Computed values

PBEsol+DMFT run on S3V [P-1, triclinic] finished: computed Eg = 0.00 eV
HSE06 run on AlKS2 [C2/c, monoclinic] finished: V/N = 27.5 Å^3/atom
PBEsol run on Cs2PdH4 [P42/mnm], (100) surface, 9.2 Å film finished: surface energy per unit area = 0.18 J m-2
MACE-MPA-0 (machine-learned potential) run on Cu6InZn6 [C2/m, monoclinic], V(Zn)^{0} defect (site 3 of 3), 26-atom cell, from the pure elements finished: E_form = 0.78 eV
r2SCAN+D3(BJ) run on Ga4Al3As6Sb [Cm], neutral As-on-Al antisite (site 1 of 3), 56-atom cell, from the pure elements finished: E_form = 2.42 eV
r2SCAN run on (11-20)-oriented ordered Cd0.8Zn0.2Se surface [R3m, rhombohedral], 8.5 Å film finished: valence band maximum below the vacuum level = 6.01 eV
TM run on (110)-oriented Al4PdSi surface [I4_1/amd, tetragonal], 8.4 Å film finished: electronic DOS in a window of about ±0.2 eV centered on the Fermi energy = 0.360 states/eV per atom
PBEsol run on C2GeHf4S [P-6m2, hexagonal], C(i)^{0} defect, 32-atom cell, from the pure elements finished: E_form = 1.17 eV
rev-vdW-DF2 run on NTaV [P3m1, trigonal], Nb(Ta) defect, 1 in 9 finished: electronic DOS in a window of about ±0.4 eV centered on the Fermi energy = 0.532 states/eV per atom
PBEsol run on CHf3Sb [Cmcm, orthorhombic], B(C) defect, 1 in 6 finished: electronic DOS in a window of about ±0.4 eV centered on the Fermi energy = 0.426 states/eV per atom
PBEsol run on layered antiperovskite Li7O2Br3 [I4/mmm], neutral O vacancy, 24-atom cell, from the pure elements finished: E_form = 6.50 eV
vdW-DF3-opt1 run on Co3Se4 [I41/amd] finished: electronic DOS in a window of about ±0.4 eV centered on the Fermi energy = 0.722 states/eV per atom
HSE06 run on Ga6LaY2 [P-31m, trigonal], V(Ga)^{0} defect, 27-atom cell finished: electronic DOS in a window of about ±0.4 eV centered on the Fermi energy = 0.425 states/eV per atom
r2SCAN run on AuSbSn [P3m1, trigonal], Sn(Au)^{0} defect, 27-atom cell finished: mean radial shift ⟨Δr⟩ of the defect's first neighbours (negative if inward) = 0.185 Å, largest atomic shift in the host crystal = 0.235 Å
PBEsol run on F6GaNiTl [P312, trigonal], O(i)^{0} defect, 27-atom cell, from the pure elements finished: E_form = 1.90 eV
PBEsol run on CoGeLaN [P4/nmm, tetragonal] finished: elastic constant C33 = 270.9 GPa, elastic constant C44 = 73.61 GPa, Voigt-Reuss-Hill Poisson ratio ν_VRH = 0.296, longitudinal sound speed in the polycrystalline material = 5.597 km/s, polycrystalline transverse sound velocity = 3.012 km/s, ΘD (elastic) = 401.5 K
SOGGA run on Cd3Hg4S8Zn [Pm, monoclinic], Cu(i)^{0} defect, 32-atom cell, from the pure elements (remark: doubtful: it includes the strain energy of another functional's geometry) finished: E_form = 1.29 eV
PBEsol run on Si6Sn [C2/m, monoclinic], V(Si)^{0} defect (site 4 of 6), 42-atom cell (remark: doubtful) finished: total spin magnetic moment of the cell = 0.232 μ_B, largest local magnetic moment (spin contribution) = 0.016 μ_B
PBEsol run on CuGa2Zr6 [P-62m, hexagonal] finished: ΔHf = -0.34 eV per atom
PBEsol run on AgPd2Se4 [Fd-3m, cubic], V(Se)^{0} defect, 56-atom cell finished: electronic DOS in a window of about ±0.4 eV centered on the Fermi energy = 0.485 states/eV per atom
HISS+SOC run on BaIrGe [P4/nmm], (100) surface, 6.3 Å film finished: computed Eg = 0.00 eV
PBEsol run on Si5C2Sn3 [Cm], neutral Si vacancy (next to 3 C), 30-atom cell finished: electronic DOS in a window of about ±0.4 eV centered on the Fermi energy = 0.285 states/eV per atom
r2SCAN+SOC run on (11-20)-oriented NY5 surface [R-3m, rhombohedral], 5.2 Å film finished: electronic DOS in a window of about ±0.2 eV centered on the Fermi energy = 1.639 states/eV per atom
r2SCAN run on Bi3PS3 [P2_1/m, monoclinic], Sb(S) defect (site 2 of 3), 1 in 12 (remark: doubtful: the cells may differ in a second way, such as a distortion that only some of them made, so their differences needn't come from the stated change) finished: unit-cell edge length a = 8.282 Å, b-axis lattice constant = 4.064 Å, c = 11.57 Å, avg. dopant–NN distance (3 neighbors) = 3.013 Å, change in average atomic volume = 1.287 %